crystal & space group & case & functional & remark & ²⁷Al isotropic hyperfine coupling constant [MHz] & ²⁷Al anisotropic hyperfine constant b (A∥ = a + 2b) [MHz] \\
\hline
wurtzite aluminum nitride & P63mc & carbon dopant on a nitrogen site neighboring a gallium dopant on an aluminum site (C_N–Ga_Al), charge 0, spin 1/2, about C1 symmetry, nucleus: Al with 3 N at 1.88 to 1.91 Å and 1 C at 1.94 Å, 1.94 Å from the atom with the most spin & DD-PBE0 on HSE06 geometries & the isotropic part lacks core polarization & -19.9 & 2.92 \\
θ-aluminum oxide & C2/m & oxygen divacancy (V_O–V_O), charge -1, spin 1/2, on the O site with 3 Al at a mean 1.83 Å and the O site with 3 Al at a mean 1.79 Å, about C1 symmetry, nucleus: Al with 3 O at 1.79 to 1.84 Å, 3.15 Å from the atom with the most spin & HSE & the isotropic part lacks core polarization & 336 & 17.1 \\